Computed values

| Formula | Space group | Case | Theory | Remark | Result |
|---|---|---|---|---|---|
| Ga8Cu3Lu3 | Immm | relaxed using the r2SCAN functional, a the shortest axis and c the longest | r²SCAN + spin-orbit coupling | - | ρ₀λ product along a (constant mean free path approximation) 23.5 ×10⁻¹⁶ Ω m²; ρλ along the b axis at constant λ 21.2 ×10⁻¹⁶ Ω m²; c-axis ρ₀λ figure of merit in the constant-mean-free-path approximation 33.6 ×10⁻¹⁶ Ω m²; resistivity scaling figure of merit ρλ (constant-λ approximation, from orientation-averaged σ) 25.1 ×10⁻¹⁶ Ω m² |
| the reaction SiFI2* → SiI2* + F* on Si-terminated IrSi(011) (axes b < a < c) | - | - | optB88-vdW//rev-vdW-DF2 | not checked against measurements | energy change of the surface reaction, each species adsorbed on its own -0.57 eV |
| polar orthorhombic (Pca21) HfO2 with Be on 3.12% of the cation sites and compensating vacancies on 1.56% of the O sites | - | (111) film, biaxial strain ε = 0%, one quasi-random cation arrangement in a Hf31BeO63 cell | GGA-PBEsol | not checked against measurements | unit-cell parameter a 5.236 Å; b lattice parameter 5.030 Å; c 5.023 Å |
| Sn-substituted perovskite BaTiO3 (5 Sn on Ti sites per 8 formula units) | - | one quasi-random cell, stress-free, space group Amm2 | LDA | not checked against measurements | computed VBM–CBM gap 2.5 eV |
| bare Mo(110) versus β-Si3N4(0001) with 6.0 OH and 6.0 NH per nm² | - | initial uptake of MoO2Cl2 after the inhibitor bis(dimethylamino)dimethylsilane (100 Pa; a full layer wherever it stays), precursor at 10 Pa | transition-state theory on rev-vdW-DF2//r²SCAN+rVV10 (no better than guessing on published processes) | this method missed its lab check on sticking probabilities; first steps on ideal surfaces, not a film's selectivity; the slab has a lower form; this approach missed its lab check on selectivity; uptake on Mo(110) is rough; uptake on hydroxylated Si3N4 may be too high | log10 of the uptake rate on Mo(110) over that on hydroxylated Si3N4 at 550 °C 12.8 |
| the reaction Al(CH3)2Cl2* + RuCl3* → Ru(CH3)Cl3* + Al(CH3)Cl2* on Al-terminated RuAl(100) | - | - | optB88-vdW//rev-vdW-DF2 | the same calculation in rev-vdW-DF2 missed its lab check; a bond is so stretched that an adsorbate may be little more than its pieces; the barrier may be far too high, as the path may not begin at the reactant's lowest pose; only an estimate, as no saddle converged | activation energy Ea (reference: reactants adsorbed separately) 0.98 eV |
| amorphous In-Ga-Zn oxide (In:Ga:Zn = 2:1:1) | - | O atom (bonded to 1 In and 2 Ga; 2.74 Å from the defect) at an O vacancy holding one H (charge +1; as H on metal; the missing O was bonded to 3 In and 1 Ga; nearest metals In at 2.0 Å, Ga at 2.0 Å, In at 2.7 Å, In at 3.3 Å and Ga at 3.6 Å) | LAK on r²SCAN geometries | such values missed their lab check; a learned potential made the glass | ¹⁷O NMR quadrupolar coupling parameter C_Q 4.55 MHz |
| CHCHCHC adsorbed on the Al/Ir-terminated IrAl(110) surface | - | - | rev-vdW-DF2 | - | net charge of the adsorbed species by Bader analysis -1.08 e; work function change upon adsorption at one adsorbate per 1.02 nm² -0.55 eV; upper end of the adsorbate's harmonic vibrational spectrum 3073 cm-1 |
| (0001)-oriented wurtzite AlN between shorted (111)-oriented aluminum electrodes | - | 8 cation monolayers numbered in the direction of the polarization, single-domain state, abrupt contacts to face-centred cubic Al strained onto the film | r²SCAN+rVV10 | not checked against measurements; an electrode reconstructed | cation–anion polar displacement along the film normal in cation plane 1 0.58 Å; cation–anion polar displacement along the film normal in cation plane 2 0.59 Å; cation–anion polar displacement along the film normal in cation plane 3 0.59 Å; cation–anion polar displacement along the film normal in cation plane 4 0.59 Å; cation–anion polar displacement along the film normal in cation plane 5 0.59 Å; cation–anion polar displacement along the film normal in cation plane 6 0.59 Å |
| Rh3Y2Ge | R-3m | r2SCAN lattice parameters and atomic positions | HSE06 + Boltzmann transport with a constant mean free path | not checked against measurements | three-axis-averaged transverse orbital Δρ/ρ(0) at Bℓ = 100 T nm (ℓ the mean free path) 0.63 %; three-axis-averaged transverse orbital Δρ/ρ(0) at Bℓ = 1000 T nm (ℓ the mean free path) 25 %; orbital magnetoresistance with field parallel to current (average of three axes, B times mean free path = 100 T nm) 0.42 %; orbital magnetoresistance with field parallel to current (average of three axes, B times mean free path = 1000 T nm) 19 % |
| amorphous In-Ga-Zn oxide (In:Ga:Zn = 3:1:1) | - | - | r²SCAN | a learned potential made the glass | share of linked metal-oxygen polyhedra that share a corner 74 %; share of linked metal-oxygen polyhedra that share an edge 25 %; share of linked metal-oxygen polyhedra that share a face 1 % |
| the gas-phase ligand exchange Rh(CH2CHCH2)3 + SiH3N(CH3)2 → Rh(CH2CHCH2)2(N(CH3)2) + SiH3CH2CHCH2 | - | - | ωB97M-V//ωB97X-D3(BJ) | not checked against measurements | ΔH of reaction at 298 K 130.4 kJ/mol; reaction Gibbs free energy (T = 100 °C, p = 1 bar) 123.3 kJ/mol; reaction Gibbs free energy (T = 200 °C, p = 1 bar) 121.9 kJ/mol; reaction Gibbs free energy (T = 300 °C, p = 1 bar) 120.5 kJ/mol; reaction Gibbs free energy (T = 400 °C, p = 1 bar) 119.3 kJ/mol |
| hydroxylated monoclinic HfO2(-111), with 2.3 terminal OH and 2.3 bridging OH per nm² | - | Hf atom (bonded to 4 I, and to O of the surface) of intact adsorbed HfI4, coverage 0.76 per nm² | PBEsol ΔSCF on r²SCAN+rVV10 geometries | its lab check passed, but had no case like this; at best metastable, as a reacted form is lower; a bond of the surface opens; less sure for a transition metal in a compound | binding energy offset of the hafnium 4f7/2 photoemission peak from the substrate's own peak 0.77 eV |
| magnesium replacing one host atom in the outermost plane of the copper (111) surface | - | - | rev-vdW-DF2 | - | height of the magnesium atom over the uppermost atoms of the pristine surface 0.55 Å; off-site displacement of Mg 0.55 Å; nearest-neighbor Mg–Cu distance 2.64 Å; net Bader charge of Mg 1.36 e; maximum host-atom displacement 0.04 Å |
| single gas-phase pair of neutral Ru and Rh atoms | - | lowest electronic state found, head-on collision, vs. center-of-mass energy | scalar-relativistic ωB97M-V | not checked against measurements | r_min(E = 1 eV) 1.768 Å; r_min(E = 3 eV) 1.684 Å; r_min(E = 10 eV) 1.529 Å; r_min(E = 30 eV) 1.346 Å; r_min(E = 100 eV) 1.122 Å; r_min(E = 300 eV) 0.910 Å |
| 1T'-molybdenum ditelluride | - | r2SCAN-optimized geometry with lattice parameters b < a < c | r²SCAN + spin-orbit coupling + Boltzmann transport with a constant mean free path | not checked against measurements; without dispersion, so weakly bound layers or chains may lie too far apart; its Fermi surface is small, so slight doping could change this greatly | three-axis-averaged transverse orbital Δρ/ρ(0) at Bℓ = 100 T nm (ℓ the mean free path) 4.3 %; three-axis-averaged transverse orbital Δρ/ρ(0) at Bℓ = 1000 T nm (ℓ the mean free path) 160 %; orbital magnetoresistance with field parallel to current (average of three axes, B times mean free path = 100 T nm) 1.4 %; orbital magnetoresistance with field parallel to current (average of three axes, B times mean free path = 1000 T nm) 20 % |
| amorphous Al2O3 with 7.2 OH per nm² | - | intact adsorbed WF6, coverage 0.90 per nm² | r²SCAN on r²SCAN+rVV10 geometries | one small patch, and a learned potential made the glass; the surface is metastable, as it has a lower form; a bond of the surface opens | ΔE_vac relative to the adsorbate-free surface 0.44 eV |
| Al on Mo's site in a stack of monoclinic HfO2(010) between Mo(110) electrodes | - | at interface 1 in the electrode's terminating plane, bound to 10 Mo + 1 O, defect density 9.4×10¹³ per cm² | LAK | one site in one model | Bader partial charge of Al 1.01 e |
| Si–N bond cleavage by aqueous HF2⁻ in the silicon nitride cluster model Si(NH2)2F-NHSiH3 | - | 1 further explicit water, etchant at 1 mol/L, associative path | r²SCAN-D4/SMD//B3LYP-D4 | this method missed its lab check; with so few waters the separated reactants lie too high, so the etchant seems too reactive | free energy of the adduct INT4 relative to the isolated reactants at 25 °C 15.9 kJ/mol; free energy ΔG at 25 °C of transition state 5 (transfer of hydrogen) relative to the free reactants 18.6 kJ/mol; ΔG for forming the fifth intermediate, an adduct, from the separate reactants at 25 °C 20.5 kJ/mol; G(product complex) − G(separated reactants) at 25 °C -43.6 kJ/mol |
| ZrO2 (Pca2₁) doped with Ge at 6.25% of the cation sublattice | - | Zr30Ge2O64 SQS (one configuration), (001) film strained biaxially by -2%, collective polarization reversal, anions crossing the cation planes, Pbcm-mediated | r²SCAN+rVV10 | - | average displacement of the anions with respect to the cations 0.763 Å; effective charge per anion over the polarisation reversal path -1.99 e |
| rearranged hydroxylated (OH-terminated) hexagonal La2O3(0001) surface at an adsorbed HCl coverage of 6.7 nm⁻² | - | lateral cell area of 1.20 nm² | r²SCAN+rVV10 | a rebuilt layer, which a real surface needn't reach; from a provisional projection | average ICOHP of the intact O–La back bonds before surface modification (lifted surface O bonded to 1 added H) -3.73 eV; mean ICOHP after surface treatment for the intact oxygen–lanthanum back bonds of a lifted surface O attached to 1 added H -2.71 eV |
| reaction 3 Ir(EtCp)(cod)(g) + 5/3 Si3H8(g) → Ir3Si5(s) + 3 cyclo[C(CHCH3)CHCHCHCH](g) + 3 CHCCCH(g) + 6 C2H2(g) + 103/6 H2(g) | - | cod: 1,5-cyclooctadiene | RPBE//rev-vdW-DF2 | this method missed its lab check, putting depositions too far uphill | E_elec(products) − E_elec(reactants) 23.15 eV; free energy of reaction, ΔGr, at 200 °C and a partial pressure of 1 bar for each gas 2.54 eV; free energy of reaction, ΔGr, at 300 °C and a partial pressure of 1 bar for each gas -1.02 eV; free energy of reaction, ΔGr, at 400 °C and a partial pressure of 1 bar for each gas -4.63 eV |
| 2H-molybdenum diselenide | P6_3/mmc | H interstitial | HSE06 | a charge may not be stable; not checked against measurements | lowest stable charge state -1 e |
| single gas-phase pair of neutral Co and Ge atoms | - | most stable electronic state found, E = 0 for the dissociated atoms | scalar-relativistic PBE0 | not checked against measurements | interaction potential at an internuclear distance of 1.2 Å 35.27 eV; interaction potential at an internuclear distance of 1.3 Å 21.24 eV; interaction potential at an internuclear distance of 1.4 Å 12.60 eV; interaction potential at an internuclear distance of 1.5 Å 6.971 eV; interaction potential at an internuclear distance of 1.6 Å 3.271 eV; interaction potential at an internuclear distance of 1.8 Å -0.483 eV |